Si(111), with one H on each top Si atom, etch step (*Si)3SiBr + HBr(g) → (*Si)2SiBr2 + *SiH (HBr breaking the Si-Si back bond), 1.15 nm² cell by transition-state theory on rev-vdW-DF2//r2SCAN+rVV10 (remark: r2SCAN+rVV10 missed its lab check on barriers; a higher saddle may lie on the way; a lower path may exist; other bonds change too) → common logarithm of the rate in s⁻¹ per empty site for crossing the barrier from the gas at 1 Torr and 25 °C -25.0, common logarithm of the rate in s⁻¹ per empty site for crossing the barrier from the gas at 1 Torr and 250 °C -13.2, common logarithm of the rate in s⁻¹ per empty site for crossing the barrier from the gas at 1 Torr and 600 °C -6.8, common logarithm of the rate coefficient in s⁻¹ for crossing the barrier from the adsorbed state at 25 °C -18.5, common logarithm of the rate coefficient in s⁻¹ for crossing the barrier from the adsorbed state at 250 °C -5.5
otherwise H-saturated Si(001)(2×1), reaction SiH3CH3(g) → SiH2CH3* + H* (dissociative adsorption; SiH2CH3 goes to the Ge atom and H to the Si atom) at the two atoms of one dimer (bare Si and bare Ge), 2.36 nm² supercell by transition-state theory on rev-vdW-DF2//r2SCAN+rVV10 (remark: r2SCAN+rVV10 missed its lab check on barriers) → lg(r/s⁻¹) per free surface site, gas → TS, 1 Torr, 400 °C 1.7, lg(r/s⁻¹) per free surface site, gas → TS, 1 Torr, 600 °C 1.8, lg(r/s⁻¹) per free surface site, gas → TS, 1 Torr, 800 °C 1.8, lg(r/s⁻¹) per free surface site, gas → TS, 1 Torr, 1000 °C 1.9, log10 of the rate coefficient in s⁻¹ for crossing the barrier out of the adsorbed state at 400 °C 8.9, log10 of the rate coefficient in s⁻¹ for crossing the barrier out of the adsorbed state at 600 °C 9.6
amorphous SiO2 with 4.1 OH per nm², etch step (*O)3SiF + Cl2(g) → (*O)2SiClF + *OCl (Cl2 breaking the Si-O back bond), at the Si that starts bonded to F at 1.58, O at 1.60, O at 1.61 and O at 1.63 Å, whose 1.63 Å bond breaks, 1.45 nm² cell by transition-state theory on r2SCAN+rVV10 (remark: this method missed its lab check on barriers; a lower path may exist; one patch of a glass that a learned potential made; one site of one small amorphous model; the reference surface relaxed to a lower form; the surface is metastable, as it has a lower form) → common logarithm of the rate in s⁻¹ per empty site for crossing the barrier from the gas at 1 Torr and 25 °C -45.3, common logarithm of the rate in s⁻¹ per empty site for crossing the barrier from the gas at 1 Torr and 250 °C -24.8, common logarithm of the rate in s⁻¹ per empty site for crossing the barrier from the gas at 1 Torr and 600 °C -13.7, common logarithm of the rate coefficient in s⁻¹ for crossing the barrier from the adsorbed state at 25 °C -42.3, common logarithm of the rate coefficient in s⁻¹ for crossing the barrier from the adsorbed state at 250 °C -18.9, common logarithm of the rate coefficient in s⁻¹ for crossing the barrier from the adsorbed state at 600 °C -6.5